DFT results

CdCuAgGeSe4 in I-4, tetragonal / r2SCAN / rigidity modulus: 19 GPa / Young's modulus E: 51 GPa
GaZr4N2 in Cmcm, orthorhombic / r2SCAN / rigidity modulus: 100 GPa / Young's modulus E: 253 GPa
LaP2 (lanthanum diphosphide) in Cc, monoclinic / r2SCAN / rigidity modulus: 43 GPa / Young's modulus E: 106 GPa
Cu2SiSe3 in Cc, monoclinic / r2SCAN+rVV10 / rigidity modulus: 32 GPa / Young's modulus E: 83 GPa
NbSi in Cmcm, orthorhombic / r2SCAN / rigidity modulus: 106 GPa / Young's modulus E: 271 GPa
Cd3Mg2TeS4 in Cm, monoclinic / r2SCAN+rVV10 / rigidity modulus: 17 GPa / Young's modulus E: 46 GPa
TaYGe in P4/nmm, tetragonal / PBEsol / rigidity modulus: 48 GPa / Young's modulus E: 125 GPa
TlSn3Te4 in Cmmm / r2SCAN+rVV10 / rigidity modulus: 18 GPa / Young's modulus E: 47 GPa
AuPd2Zr2 in I4/mmm, tetragonal / r2SCAN / rigidity modulus: 50 GPa / Young's modulus E: 135 GPa
ZrK2TeO6 in Fm-3m, cubic / r2SCAN+rVV10 / rigidity modulus: 117 GPa / Young's modulus E: 286 GPa
TiRb4O4 in P-1, triclinic / r2SCAN / rigidity modulus: 12 GPa / Young's modulus E: 33 GPa
Bi2InSr in P4/mmm, tetragonal / r2SCAN / rigidity modulus: 16 GPa / Young's modulus E: 42 GPa